Calculated properties

Ta-Nb-Co-Ga compound TaNbCo3Ga (space group P-6m2), -2.4% uniaxial strain along [0001] by GGA-PBE → unit-cell edge length a 4.944 Å, c-axis lattice parameter 7.488 Å, density 10.90 g/cm3, average distance from each atom to its closest neighbor 2.481 Å, shortest Ga–X distance (X in the first shell) 2.390 Å, first-shell Ga bond distance (max.) 2.392 Å
tungsten molybdenum nitride WMoN2 (space group P3m1), +2.25% uniaxial strain along [0001] by GGA-PBEsol → unit-cell edge length a 2.879 Å, c-axis lattice parameter 6.452 Å, density 11.04 g/cm3, average distance from each atom to its closest neighbor 2.010 Å, shortest N–X distance (X in the first shell) 1.998 Å, first-shell N bond distance (max.) 2.065 Å